Crystal & Space group & Functional & ΔH$_{f}$ [eV per atom] \\
\hline
TaAu$_{3}$S$_{3}$Te & No. 160 & LDA & -0.4 \\